Computed values

Ge(100)(2×1) with two Br atoms per dimer (one on each Ge), etch step (*Ge)2(*GeBr)GeBr + Br2(g) → (*Ge)2GeBr2 + *GeBr2 (Br2 breaking the Ge-Ge dimer bond), cell area 1.28 nm²; HSE06-D3(BJ)//r2SCAN+rVV10 (remark: not checked against measurements); adsorption energy before reaction (negative if bound): -0.30 eV; reaction energy (from the separated reactants to the product): -0.55 eV
ZrC [Fm3̄m, No. 225], copper on the carbon site (Cu_{C}); RPBE on r2SCAN geometries (remark: not checked against measurements); solution energy (against bulk Cu and diamond): 2.82 eV
a-In–Ga–Zn–O with cation ratio In:Ga:Zn = 1:3:6, Zn atom (bonded to 4 O; 3.68 Å from the defect) at an O vacancy holding one H (charge -1; as H on metal; the missing O was bonded to 1 Ga and 3 Zn; nearest metals Ga at 1.8 Å, Zn at 1.9 Å, Zn at 2.2 Å, Zn at 2.6 Å and Zn at 3.3 Å); LAK on r2SCAN geometries (remark: such values missed their lab check; a learned potential made the glass; metals trap two of the electrons, and in HSE06 such forms are almost never as stable as charge +1; the sign means little, as η is near 1); quadrupole coupling C_Q of ⁶⁷Zn: -18.6 MHz
the reaction RuH* + H* → Ru* + H2* on Ru/Si-terminated CsCl-type RuSi(110); harmonic transition-state theory on RPBE//rev-vdW-DF2 (remark: a lower path, on which other bonds change too, may exist); log10 of the forward rate constant in s⁻¹ (200 °C, per site at unit coverages): -1.3; log10 of the forward rate constant in s⁻¹ (300 °C, per site at unit coverages): 1.1; log10 of the forward rate constant in s⁻¹ (400 °C, per site at unit coverages): 2.8; log10 of the backward rate constant in s⁻¹ (300 °C, per site at unit coverages): 3.8
ZrO₂:Lu,Nb (3.12 and 3.12 cat%, respectively) in the monoclinic P21/c phase, zero external stress, random alloy modelled by one Zr₃₀LuNbO₆₄ SQS; HSE06 (remark: not checked against measurements); calculated band gap (counting any defect levels): 4.63 eV
amorphous HfO₂ with 6.7 OH/nm², full inhibitor layer of trimethoxy(propyl)silane (bound by Si(nPr)(OMe)3 + H* → SiC5H13O2* + CH4O), 1.19 nm² periodic slab, molecular surface concentration 2.5 nm⁻²; r2SCAN+rVV10 (remark: this method missed its lab check on layers' densities and losses; one patch of a glass that a learned potential made); mean reaction energy per molecule: -0.87 eV; reaction energy of putting back the most weakly held molecule: -0.51 eV
α-cristobalite SiO2(101) with 4.9 single silanols per nm², C atom (in a molecule with no bond to the surface; bonded to 3 H and C; one of 3 alike) of intact adsorbed tBuCOOH, coverage 0.61 per nm²; r2SCAN ΔSCF on r2SCAN+rVV10 geometries (remark: its lab check passed, but had no case like this); core-level C 1s binding energy (from the vacuum level of the adsorbate-free surface, calibrated to one measured line): 290.58 eV
amorphous In-Zn oxide (In:Zn = 1:2), Zn atom (neighbours O at 2.00, 2.01, 2.08, 2.21 and 2.35 Å; H at 1.81 Å; nearest metal Zn at 3.01 Å; 1.81 Å from the defect) at interstitial H (charge 0; as H on metal; nearest metals Zn at 1.8 Å, Zn at 1.8 Å, Zn at 1.9 Å, Zn at 2.8 Å and In at 3.2 Å); r²SCAN (remark: a learned potential made the glass; the isotropic part lacks core polarization; this form is never the stable one in HSE06); isotropic ⁶⁷Zn hyperfine coupling: -18.4 MHz; principal ⁶⁷Zn hyperfine value (smallest in size): -6.4 MHz; principal ⁶⁷Zn hyperfine value (middle in size): -19.0 MHz; principal ⁶⁷Zn hyperfine value (largest in size): -29.8 MHz
amorphous InGaZnO4 with 6.9 OH per nm², C atom (in C6H15O3Si; bonded to 3 H and C; one of 3 alike) of the adsorbed product of the step O-H* + Si(OEt)4 → O-Si(OEt)3* + EtOH, coverage 0.86 per nm²; PBEsol ΔSCF on r2SCAN+rVV10 geometries (remark: not checked against measurements; one small patch, and a learned potential made the glass; the surface is metastable, as it has a lower form; the product may have lower forms); core-level C 1s binding-energy shift (relative to C bonded to 3 H and C in gaseous Si(OEt)4): -0.79 eV
NbSi₂ [P6₂22, No. 180], free-standing [21̄1̄0] NW (diameter 0.84 nm), modeled as a periodic Nb₆Si₁₂ cell of 18 atoms; r²SCAN; share of the bulk's bonds lost in the ideal cut (bonds of up to 3.14 Å): 33 %; share of undercoordinated atoms in the ideal cut: 78 %
the aqueous cleavage of the Si-O bond of SiH-O at a corner of the cage Si4O6, whose other corners bear H (a cluster model of hydrogen silsesquioxane) by OH⁻, 3 further explicit waters, etchant at 1 mol/L, associative path; LC-ωPBE-D3(BJ)/SMD//B3LYP-D4 (remark: this method missed its lab check; rough, as its top isn't a saddle); Gibbs energy barrier at 25 °C (largest rise from the reactants or any minimum reached first): 47.1 kJ/mol; log10 of the Eyring rate per bond in s⁻¹ (25 °C, 1 mol/L of etchant): 4.5
N dopant at the O site of amorphous In-Zn-O with cation ratio In:Zn = 1:1, O site, host d(O–Zn) = 1.97, 1.98, 2.02 Å and d(O–In) = 2.21 Å, EF = E_CBM, μ = ½E(N₂) and ½E(O₂); DD-PBE0 (remark: a learned potential made the glass; not checked against measurements, and a related check on crystals missed; a single hole may be bound too weakly; one site in one model); formation energy (charge 0): 4.81 eV
coherently strained Al₀.₂₅Ga₀.₇₅As on GaAs(001), at interface 1; r²SCAN (remark: the alloy is an ordered stand-in; the same calculation in HSE06 missed its lab check); valence band offset (VBM of GaAs less that of Al0.25Ga0.75As): 0.14 eV
the second transition state in the aqueous cleavage of the P-O bond of PO(OH)2-OSi(OH)3 (a cluster model of phosphosilicate glass) by HF2⁻, 3 further explicit waters, etchant at 1 mol/L, associative path; at this point: P-O breaks and 3 H transfers; ωB97M-V/SMD//B3LYP-D4; P-O Wiberg bond order (bond to the leaving group): 0.30; intrinsic atomic orbital charge on the central P: 2.26 e; intrinsic atomic orbital charge on the leaving O: -0.99 e
interstitial H near the interface of amorphous Al2O3 on β-Ga2O3(-201), 0.0 Å into the β-Ga2O3 from interface 2, bonded to 1 O at charge +1, bonded to 1 Ga at charge -1; HSE06 (remark: one site in one model; its depth differs with its charge); net spin moment (charge state -1): 0.00 μB; length of the H atom's shortest bond, to Ga (charge state -1): 1.576 Å; intrinsic atomic orbital (IAO) charge of the H atom (charge state -1): -0.18 e
a-In–Ga–Zn–O with cation ratio In:Ga:Zn = 3:1:1, O atom (bonded to 2 In and 2 Zn; 2.54 Å from the defect) at an O vacancy (charge 0; the missing O was bonded to 2 In and 1 Zn; nearest metals In at 1.3 Å, In at 2.2 Å, Zn at 2.8 Å, Ga at 3.2 Å and In at 3.5 Å); r²SCAN (remark: such values missed their lab check; a learned potential made the glass; includes a lasting rearrangement of the glass; the sign means little, as η is near 1); quadrupole coupling C_Q of ¹⁷O: 3.55 MHz; field-gradient asymmetry η: 0.96
parallel-stacked bilayer BN sliding from the Ab Bc to the Ab Ca configuration, compressed along the stacking direction at 2 GPa, stacking written bottom first, anions in caps; r2SCAN+rVV10 (remark: not checked against measurements); 2D elastic constant C11 of one layer: 304.7 N/m; 2D elastic constant C12 of one layer: 64.7 N/m
Si-I, substitutional aluminum impurity (Al_{Si}), in the q = -1 charge state; r²SCAN; distance from Al to Si (the 4 nearest Si): 2.41 Å; stretching force constant between Al and Si (the 4 nearest Si): 7.5 eV/Å²
bare beta-Ga₂O₃(010), ligand transfer O* + CCl4 → O-CCl3* + Cl*, which hands Cl to a top Ga atom (originally bonded to 3 O), 1.37 nm² supercell; HSE06-D3(BJ)//r2SCAN+rVV10 (remark: not checked against measurements; the surface is metastable, as it has a lower form); adsorption energy before reaction (negative if bound): -0.86 eV; reaction energy (from the separated reactants to the product): -3.12 eV
Yb-doped antipolar orthorhombic Pbca Hf₀.₅Zr₀.₅O₂ with 6.25% Yb on the cation sites and 1.56% charge-compensating O vacancies on the O sites, zero external stress, random alloy modelled by one Hf₁₅Zr₁₅Yb₂O₆₃ SQS; HSE06 on r2SCAN+rVV10 geometries (remark: not checked against measurements; 4f levels left out); calculated band gap (counting any defect levels): 5.03 eV
rhombohedral MoS₂, hydrogen interstitial (Hᵢ); HSE06 (remark: a lower state may be missing; a charge may not be stable; not checked against measurements); transition level above valence band (+1/0): 0.93 eV; transition level below conduction band (+1/0): 0.41 eV; transition level above valence band (0/-1): 1.13 eV; transition level below conduction band (0/-1): 0.21 eV
parallel bilayer of H-MoTe2 midway between AbA BcB and AbA CaC stacking, +4% in-plane biaxial strain, sites labeled bottom to top, uppercase for anions and lowercase for cations; HSE06-D3(BJ) on r2SCAN+rVV10 geometries (remark: not checked against measurements; sensitive to the layer spacing, which this method didn't relax); energy relative to AbA BcB stacking: 48.12 meV per unit cell
gas-phase electron-impact dissociative ionization SiF₂Cl₂ + e⁻ → Cl⁺ + SiF₂Cl + 2e⁻; B2GP-PLYP-D3(BJ)//ωB97X-D3(BJ) (remark: not checked against measurements); thermochemical threshold energy at 0 K: 17.73 eV
gas-phase reaction GeMe(NH2)3 → Ge(NH2)3 + Me; a collision-limit estimate on CCSD(T)//PBE0-D3(BJ) (remark: not checked against measurements); log10 of an upper bound on the high-pressure rate constant in s⁻¹ (200 °C): -18.3; log10 of an upper bound on the high-pressure rate constant in s⁻¹ (300 °C): -11.9; log10 of an upper bound on the high-pressure rate constant in s⁻¹ (400 °C): -7.5